DFT results

Formula & Symmetry & Case & Theory & Remark & Defect formation energy [eV] \\
\hline
LiCa2RuO6 & P21/c & neutral Ru-on-Li antisite, 40-atom cell, from the pure elements & hybrid DFT (HSE06) & doubtful: it includes the strain energy of another functional's geometry & -3.74 \\
Zr₆C₅ & C2/m & V_C[0] (site 1 of 3), 33-atom cell, C-rich & PET-MAD-S 1.6 (machine-learned potential) & - & 2.64 \\
Cd₂HgZn₃S₆ & Pm & Hg_Cd[0] (site 2 of 2), 24-atom cell, from the pure elements & PET-MAD-S 1.6 (machine-learned potential) & - & 1.20 \\
Ga₃Al₂BAs₆ & P3m1 & V_As[0] (site 2 of 6), 48-atom cell, from the pure elements & DFT (LDA) & doubtful: it includes the strain energy of another functional's geometry & 3.73 \\
Nb₃WMo₂ & Cmmm & Nb_Mo[0], 24-atom cell, from the pure elements & DFT (PBEsol) & - & 0.21 \\
In₄Al₃P₆As & R3m & V_In[0] (site 2 of 4), 42-atom cell, from the pure elements & DFT (r2SCAN) & - & 4.72 \\
Sc₅CO₅ & C2/m & V_O[0] (site 1 of 3), 33-atom cell, from the pure elements & r2SCAN+D3(BJ) & doubtful: it includes the strain energy of another functional's geometry & 7.37 \\
USn₃ & P4/mmm & V_U[0], 32-atom cell, U-rich & DFT (r2SCAN) & doubtful: it includes the strain energy of another functional's geometry & 1.25 \\
Y8Ru & P-62m & neutral Y vacancy (13-fold site), 27-atom cell, Y-rich & vdW-DF-cx & doubtful: it includes the strain energy of another functional's geometry & 2.14 \\
Na₃LiI₄ & Cmmm & V_Na[0] (site 1 of 2), 32-atom cell, from the pure elements & PET-OMAD-S (machine-learned potential) & - & 2.73 \\
ZnInF₅ & C2/c & In_Zn[0], 28-atom cell, from the pure elements & DFT (PBEsol) & - & 0.89 \\
Na2B2Se7 & P-1 & neutral B vacancy, 44-atom cell, from the pure elements & DFT (PBEsol) & - & 1.92 \\
Ag₂SbBS₄ & Pmn2₁ & B_S[0] (site 1 of 3), 32-atom cell, from the pure elements & r2SCAN+D3(BJ) & - & 3.63 \\
Zr₄Zn₃Al & P4/mmm & V_Zn[0] (site 1 of 2), 32-atom cell, from the pure elements & PET-OMAD-S (machine-learned potential) & - & 1.91 \\
Y₄AsSe₃ & Pm3̄m & Asᵢ[0], 32-atom cell, from the pure elements & r2SCAN+D3(BJ) & - & 2.79 \\
Na₂HgBr₄ & Cmmm & Hgᵢ[0], 28-atom cell, from the pure elements & rMS-RPBEl & doubtful: it includes the strain energy of another functional's geometry & 0.86 \\
Sr4BiBr5 & C2/m & neutral H interstitial, 30-atom cell, from the pure elements & AM05 & doubtful: it includes the strain energy of another functional's geometry & 0.89 \\
Fe4PtPd3 & Cmmm & neutral Pd vacancy (site 1 of 3), 32-atom cell, from the pure elements & DFT (PBEsol) & - & 2.36 \\
Sn₅Ge₂Si₉ & P1 & V_Sn[0] (site 5 of 5), 32-atom cell, from the pure elements & DFT (LDA) & doubtful: it includes the strain energy of another functional's geometry & 1.28 \\
Pt₃In & C2/m & Hᵢ[0], 32-atom cell, In-rich & r2SCAN+SOC & - & 0.43 \\
NbWCN & Cm & neutral N vacancy (next to 1 Nb and 5 W), 24-atom cell, from the pure elements & hybrid DFT (HSE06) & doubtful: it includes the strain energy of another functional's geometry & 4.12 \\
WMoRu₄Ir₂ & Amm2 & V_Ru[0] (site 2 of 3), 32-atom cell, from the pure elements & DFT (PBEsol) & - & 2.98 \\
CaMnRhP₂ & I4̄m2 & Mn_P[0], 25-atom cell, from the pure elements & DFT (PBEsol) & doubtful & 2.97 \\
Pt9AlSn2 & P4/mmm & neutral Sn vacancy, 24-atom cell, from the pure elements & DFT (r2SCAN) & - & 2.63 \\
Ga₈Te₃SeS₄ & P1 & Seᵢ[0], 32-atom cell, from the pure elements & rVV10 & - & 1.44 \\
BeO & Pm3̄n & Oᵢ[0], 48-atom cell, O-rich & MACE-MPA-0 (machine-learned potential) & - & 1.47 \\
Ir3InB & Pm-3m & neutral In vacancy, 40-atom cell, from the pure elements & DFT (PBEsol) & - & 2.94 \\
Ga₂Al₅As₂Sb₅ & R3m & As_Ga[0] (next to 4 Sb), 42-atom cell, from the pure elements & DFT (PBEsol) & doubtful: it relaxed to a cell whose proportions differ from the given one's by over 8% & 1.45 \\
Mo₃SnS₅Se₃ & P3m1 & Sn_S[0] (site 1 of 5), 36-atom cell, from the pure elements & DFT (LDA) & doubtful: it includes the strain energy of another functional's geometry & 2.95 \\
Sc₂Zn₂O₅ & P3̄m1 & V_O[0] (next to 3 Sc and 3 Zn), 36-atom cell, from the pure elements & DFT (r2SCAN) & - & 5.44 \\
RbKCa₂Sb₂ & P4mm & V_Rb[0], 24-atom cell, from the pure elements & DFT (LDA) & doubtful: it includes the strain energy of another functional's geometry & 2.39 \\
CaYAgIn & F4̄3m & Y_Ca[0], 32-atom cell, from the pure elements & r2SCAN+D3(BJ)-ATM & - & -0.25 \\